{"compound": "(001)-oriented TaMoO4 surface", "space_group": "P21/c, #14", "system": "9.9 Å thick layer", "method": "DFT (PBEsol)", "remark": "doubtful: the cells may differ in a second way, such as a distortion that only some of them made, so their differences needn't come from the stated change", "work function [eV]": 5.43}
{"compound": "Ag3Co3Sn2", "space_group": "R-3m, #166", "system": "neutral Sn vacancy (VSn), supercell size: 32 atoms", "method": "DFT (PBE)", "density of states within about 0.4 eV of the Fermi energy [states/eV per atom]": 0.903, "spin polarisation of the electronic states near the Fermi level [%]": -59.96, "largest on-site spin moment [μ_B]": 1.705}